Simulation summary

- Nb self-diffusion along the Σ3 (112)[1-10] symmetric tilt grain boundary in bcc Nb: RPBE (remark: the same calculation in r2SCAN missed its lab check) vacancy formation energy E_v^f (Nb) 2.34 eV, energy of formation of a Nb self-interstitial 3.05 eV